First-principles data

Q: What does PBEsol+D3(BJ) give for monoclinic Ga2NSb in #6?
A: The DOS within ~0.4 eV of EF is 0.242 states/eV per atom.

Q: What does MS2 give for tetragonal Ta8N5 in #123?
A: The DOS within ~0.4 eV of EF is 0.519 states/eV per atom.

Task: estimate the PBEsol result for cubic ZnFeCr4S8 in #216 (remark: not the ground state; doubtful).
Answer: DOS within ~0.4 eV of EF 0.464 states/eV per atom and spin polarization near EF -21.12 %

Q: What does GFN1-xTB (tight binding) give for monoclinic SnGe10Si in #6 (+1.5% shear deformation between [001] and [010])?
A: The DOS within ~0.4 eV of EF is 0.076 states/eV per atom, the strain energy is 0.528 meV/atom and the shear component of the stress tensor is 0.447 GPa.

Task: estimate the rev-vdW-DF2 result for orthorhombic GaB7N4As4 in #25 (lattice parameters set to GaB7N4P4 values).
Answer: DOS within ~0.4 eV of EF 0.035 states/eV per atom

Task: estimate the PBE result for KC8 in Fddd (remark: doubtful).
Answer: DOS within ~0.4 eV of EF 0.191 states/eV per atom

Task: estimate the GFN1-xTB (tight binding) result for trigonal Si3C2Ge in #156 (under 5 GPa pressure).
Answer: DOS within ~0.4 eV of EF 0.138 states/eV per atom

Q: What does PW91 give for monoclinic Nb3WO8 in #10 ((001) biaxial strain, ε = -2%)?
A: The DOS within ~0.4 eV of EF is 0.411 states/eV per atom.

Task: estimate the r²SCAN result for InAu3O2 in Pmma (+2.25% uniaxial strain along [001], other dimensions held).
Answer: DOS within ~0.4 eV of EF 0.153 states/eV per atom, strain energy 1.684 meV/atom and axial stress under uniaxial loading (tensile positive) 1.508 GPa

Q: What does PBE+D3(BJ) give for monoclinic W2Nb2Se7Te in #6 ((001) biaxial strain, ε = -1.5%)?
A: The DOS within ~0.4 eV of EF is 0.494 states/eV per atom, the strain energy is 6.220 meV/atom and the direction-averaged in-plane stress σip (positive for tension) is -3.038 GPa.

Task: estimate the rev-vdW-DF2 result for monoclinic HfPtPd2Ge2 in #10 (+2.4% shear deformation between [100] and [010]).
Answer: DOS within ~0.4 eV of EF 0.558 states/eV per atom

Task: estimate the r²SCAN result for monoclinic Nb2CN in #6 ((100) biaxial strain, ε = -3%).
Answer: DOS within ~0.4 eV of EF 0.357 states/eV per atom, strain energy 36.84 meV/atom and direction-averaged in-plane stress σip (positive for tension) -18.48 GPa

Task: estimate the r2SCAN+D3(BJ) result for tetragonal MgHgTe2 in #123.
Answer: DOS within ~0.4 eV of EF 0.317 states/eV per atom

Task: estimate the PBE result for Nb7Co6 in R-3m (-2% biaxial strain in the (0001) plane).
Answer: DOS within ~0.4 eV of EF 1.071 states/eV per atom

Q: What does PBEsol give for rhombohedral Mg2Mn3AlSe8 in #166?
A: The DOS within ~0.4 eV of EF is 0.401 states/eV per atom, the spin polarization near EF is 49.33 % and the largest single-site spin moment (m_max) is 3.704 μ_B.

Task: estimate the vdW-DF2 result for trigonal Ni4Ag5Sn3 in #156 (under 6 GPa pressure).
Answer: DOS within ~0.4 eV of EF 0.485 states/eV per atom

Q: What does PBE+D3(BJ) give for monoclinic W2Re2S4TeSe3 in #6 (under 0.5 GPa pressure)?
A: The DOS within ~0.4 eV of EF is 0.390 states/eV per atom.

Q: What does PBE+D3(BJ) give for monoclinic NbWSn2S8 in #8 (+1% axial strain in the [100] direction)?
A: The DOS within ~0.4 eV of EF is 0.366 states/eV per atom, the strain energy is 0.055 meV/atom and the axial stress under uniaxial loading (tensile positive) is 0.250 GPa.

Task: estimate the rev-vdW-DF2 result for trigonal NbSn3S7Se in #156.
Answer: DOS within ~0.4 eV of EF 0.229 states/eV per atom

Task: estimate the PBEsol result for orthorhombic Pt10Tl2AsP in #47.
Answer: DOS within ~0.4 eV of EF 0.252 states/eV per atom, VRH shear modulus G 59.09 GPa and aggregate Young's modulus Y (VRH) 162.6 GPa

Q: What does PBEsol give for cubic CsTe2O6 in #227?
A: The DOS within ~0.4 eV of EF is 0.069 states/eV per atom.

Task: estimate the rev-vdW-DF2 result for orthorhombic HfIr3Rh3As4 in #38.
Answer: DOS within ~0.4 eV of EF 0.513 states/eV per atom

Task: estimate the r²SCAN result for trigonal ZrTaW4N6 in #156 ((0001) biaxial strain, ε = +1.5%).
Answer: DOS within ~0.4 eV of EF 0.431 states/eV per atom

Q: What does rev-vdW-DF2 give for W3C in Pnma (-2.4% biaxial strain in the (010) plane)?
A: The DOS within ~0.4 eV of EF is 0.478 states/eV per atom.

Task: estimate the revPBE result for rhombohedral Pd3Ni4 in #160 (FM spin arrangement).
Answer: DOS within ~0.4 eV of EF 1.452 states/eV per atom, spin polarization near EF -58.46 % and largest single-site spin moment (m_max) 0.841 μ_B

Q: What does PBEsol give for MnWP2 in P-6m2 (at 3 GPa)?
A: The DOS within ~0.4 eV of EF is 0.497 states/eV per atom and the largest single-site spin moment (m_max) is 1.444 μ_B.

Q: What does r²SCAN give for trigonal La2MgIn9 in #164 ((0001) biaxial strain, ε = -1.5%)?
A: The DOS within ~0.4 eV of EF is 0.437 states/eV per atom, the strain energy is 4.465 meV/atom and the direction-averaged in-plane stress σip (positive for tension) is -1.895 GPa.

Task: estimate the LDA result for rhombohedral Hf3Ni4 in #148 (lattice parameters set to Ti3Ni4 values).
Answer: DOS within ~0.4 eV of EF 0.606 states/eV per atom

Task: estimate the PBEsol result for Ti2HfCN2 in C2/c.
Answer: DOS within ~0.4 eV of EF 0.326 states/eV per atom and ΔE vs. Imm2 order -7.762 meV/atom

Task: estimate the PBE result for monoclinic Hf2Ta3NbC6 in #8.
Answer: DOS within ~0.4 eV of EF 0.299 states/eV per atom

Task: estimate the r²SCAN result for WTiO4 in Pnc2 (-2.4% uniaxial strain along [100]).
Answer: DOS within ~0.4 eV of EF 0.611 states/eV per atom

Q: What does PBEsol give for tetragonal Sr2FeO3F in #129 (collinear AFM, moments changing sign from one (001) plane to the next) (remark: doubtful)?
A: The DOS within ~0.4 eV of EF is 0.314 states/eV per atom.